Sc8As3PSb4 (I4/mmm)
functional: DFT (PBEsol)
longitudinal acoustic velocity (polycrystalline average): 5.229 km s⁻¹
S-wave velocity of the polycrystalline material: 2.959 km s⁻¹
θD^el: 349.7 K

NpLiNa3O5 (#8)
functional: DFT (PBEsol)
longitudinal acoustic velocity (polycrystalline average): 4.592 km s⁻¹
S-wave velocity of the polycrystalline material: 2.689 km s⁻¹
θD^el: 384.4 K

RuCo2Ni (R3m)
functional: DFT (PBEsol)
longitudinal acoustic velocity (polycrystalline average): 6.353 km s⁻¹
S-wave velocity of the polycrystalline material: 3.418 km s⁻¹
θD^el: 506.3 K

Al2Ga2PSb2As (#25)
functional: PET-OMat-S (machine-learned potential)
longitudinal acoustic velocity (polycrystalline average): 4.825 km s⁻¹
S-wave velocity of the polycrystalline material: 2.787 km s⁻¹
θD^el: 310.9 K

Al5NiPt2Co2 (#38)
functional: r2SCAN meta-GGA
longitudinal acoustic velocity (polycrystalline average): 5.677 km s⁻¹
S-wave velocity of the polycrystalline material: 3.009 km s⁻¹
θD^el: 427.6 K

PbCoIrMn (#44)
functional: MACE-MPA-0 (machine-learned potential)
longitudinal acoustic velocity (polycrystalline average): 4.101 km s⁻¹
S-wave velocity of the polycrystalline material: 1.675 km s⁻¹
θD^el: 225.3 K

TlLi2AsSe3S (#8)
functional: DFT (PBEsol)
longitudinal acoustic velocity (polycrystalline average): 2.995 km s⁻¹
S-wave velocity of the polycrystalline material: 1.616 km s⁻¹
θD^el: 187.2 K

antiperovskite Na3SeH
functional: MACE-MPA-0 (machine-learned potential)
longitudinal acoustic velocity (polycrystalline average): 4.235 km s⁻¹
S-wave velocity of the polycrystalline material: 2.776 km s⁻¹
θD^el: 340.8 K

AlCdZnAgS4 (#82)
functional: DFT (PBEsol)
longitudinal acoustic velocity (polycrystalline average): 4.892 km s⁻¹
S-wave velocity of the polycrystalline material: 2.323 km s⁻¹
θD^el: 280.9 K

Au3TaSeS3 (R3m)
functional: DFT (PBEsol)
longitudinal acoustic velocity (polycrystalline average): 2.959 km s⁻¹
S-wave velocity of the polycrystalline material: 1.629 km s⁻¹
θD^el: 183.3 K

Mg2Cd2TeSe3 (C2)
functional: DFT (PBEsol)
longitudinal acoustic velocity (polycrystalline average): 3.759 km s⁻¹
S-wave velocity of the polycrystalline material: 1.762 km s⁻¹
θD^el: 193.0 K

Y4Sb3Bi (#221)
functional: PET-OMat-S (machine-learned potential)
longitudinal acoustic velocity (polycrystalline average): 3.880 km s⁻¹
S-wave velocity of the polycrystalline material: 2.173 km s⁻¹
θD^el: 230.8 K